Cu<sub>2</sub>ZnSiSe<sub>2</sub>Te<sub>2</sub> (Fmm2, no. 42), neutral Se vacancy (V<sub>Se</sub>), supercell size: 32 atoms; LDA; computed HOMO-LUMO energy gap ΔE<sub>HL</sub>: 0.000 eV
PbGe<sub>2</sub>Br<sub>6</sub> (R-3m, no. 166), neutral Li interstitial defect (Li<sub>i</sub>), supercell size: 36 atoms; r2SCANh; computed HOMO-LUMO energy gap ΔE<sub>HL</sub>: 0.000 eV
Sc<sub>3</sub>In<sub>2</sub>Al<sub>3</sub>N<sub>8</sub> (P3m1, no. 156), neutral In vacancy (V<sub>In</sub>) (site 2 of 2), supercell size: 48 atoms; DD-r2SCANH; computed HOMO-LUMO energy gap ΔE<sub>HL</sub>: 1.525 eV; net μ<sub>spin</sub> per cell: 3 μ_B; maximum local spin moment: 0.758 μ_B
Hg<sub>7</sub>SeTe<sub>6</sub> (Cm, no. 8), neutral Te vacancy (V<sub>Te</sub>) (site 1 of 6), supercell size: 42 atoms; HISS; computed HOMO-LUMO energy gap ΔE<sub>HL</sub>: 0.183 eV
HfSn<sub>4</sub>Se<sub>10</sub> (P-3m1, no. 164), substitutional I on the Se site (I<sub>Se</sub>) (site 3 of 5), site fraction 1/30; r2SCAN+rVV10; computed HOMO-LUMO energy gap ΔE<sub>HL</sub>: 0.000 eV
ordered Ga<sub>0.25</sub>Al<sub>0.75</sub>Sb (Cc, no. 9), neutral Sb vacancy (V<sub>Sb</sub>) (site 4 of 4), supercell size: 32 atoms; r²SCAN; computed HOMO-LUMO energy gap ΔE<sub>HL</sub>: 0.000 eV
Cr<sub>2</sub>CoGaO<sub>6</sub> (R3, no. 146), substitutional Cd on the Co site (Cd<sub>Co</sub>), site fraction 1/4; N12; computed HOMO-LUMO energy gap ΔE<sub>HL</sub>: 0.000 eV
CaSn<sub>2</sub>O<sub>5</sub> (Cmcm, no. 63), neutral O vacancy (V<sub>O</sub>) (4-fold site), supercell size: 48 atoms; DD-r2SCANH; computed HOMO-LUMO energy gap ΔE<sub>HL</sub>: 2.353 eV